Computed values

| compound | space group | case | functional | remark | result |
|---|---|---|---|---|---|
| Co4Pt3Pd2Ni | P4/mmm | - | PBEsol+DMFT | - | largest lasting moment of a d shell in the paramagnet 1.623 μB; largest instantaneous moment of a d shell 1.910 μB; mass enhancement of the quasiparticles 4.007 |
| Fe4Pt4Ni | I4/mmm | - | PBEsol+DMFT | - | largest lasting moment of a d shell in the paramagnet 2.457 μB; largest instantaneous moment of a d shell 2.740 μB |
| La2MnIr3 | R-3m | Pt substituting for Ir, 1 in 12 | PBEsol+DMFT | - | largest lasting moment of a d shell in the paramagnet 3.431 μB; largest instantaneous moment of a d shell 3.629 μB |
| Tl2CuNiF6 | P4/mmm | - | PBEsol+DMFT | not the ground state | largest lasting moment of a d shell in the paramagnet 1.932 μB; largest instantaneous moment of a d shell 1.950 μB |
| WCr2PtN | P4/mmm | - | PBEsol+DMFT | - | largest lasting moment of a d shell in the paramagnet 0.831 μB; largest instantaneous moment of a d shell 2.182 μB |
| Ir2Co5 | C2/m | - | PBEsol+DMFT | - | largest lasting moment of a d shell in the paramagnet 0.631 μB; largest instantaneous moment of a d shell 1.617 μB; mass enhancement of the quasiparticles 1.889 |
| rhombohedral SrPdF6 | R-3m | - | PBEsol+DMFT | - | largest lasting moment of a d shell in the paramagnet 0.053 μB; largest instantaneous moment of a d shell 1.001 μB |
| hexagonal ZnTiO3 | - | Mg at the Zn position, 1 in 8 | PBEsol+DMFT | - | largest lasting moment of a d shell in the paramagnet 0.032 μB; largest instantaneous moment of a d shell 1.175 μB |
| LaFe | R-3m | Zr substituting for La, 1 in 14 | PBEsol+DMFT | - | largest lasting moment of a d shell in the paramagnet 0.926 μB; largest instantaneous moment of a d shell 1.984 μB |
| cubic Rh3Sn | Pm-3m | Zn at the Sn position, 25% Zn | PBEsol+DMFT | - | largest lasting moment of a d shell in the paramagnet 0.112 μB; largest instantaneous moment of a d shell 1.232 μB |
| rhombohedral VTe2 | R3m | isolated sheet, 1 layer | PBEsol+DMFT | - | largest lasting moment of a d shell in the paramagnet 0.839 μB; largest instantaneous moment of a d shell 2.012 μB; mass enhancement of the quasiparticles 1.918 |
| monoclinic Co6Ga2Al4ZnIn | C2/m | - | PBEsol+DMFT | - | largest lasting moment of a d shell in the paramagnet 0.237 μB; largest instantaneous moment of a d shell 1.341 μB; mass enhancement of the quasiparticles 1.533 |
| VRh5 | - | film, in (010) orientation,, about 11 Å thick, with Ir for the outermost Rh | PBEsol+DMFT | - | largest lasting moment of a d shell in the paramagnet 0.111 μB; largest instantaneous moment of a d shell 1.792 μB; mass enhancement of the quasiparticles 1.117 |
| tetragonal FeNi6Al | P4/mmm | - | PBEsol+DMFT | - | largest lasting moment of a d shell in the paramagnet 2.481 μB; largest instantaneous moment of a d shell 2.727 μB |
| tetragonal Fe5Co4 | I4/mmm | (100) facet, 8.4 Å film | PBEsol+DMFT | - | largest lasting moment of a d shell in the paramagnet 2.711 μB; largest instantaneous moment of a d shell 2.879 μB |
| orthorhombic CaGe2O5 | Pbam | Ni at the Ge position (6-fold site), 1 in 8 | PBEsol+DMFT | - | largest lasting moment of a d shell in the paramagnet 0.000 μB; largest instantaneous moment of a d shell 1.174 μB |